Calculated properties

## 3R-AgInO2, Hf_In center, 1 out of 7
HSE06 results
remark: doubtful: it includes the strain energy of another functional's geometry
ΔE_sub: -4.63 eV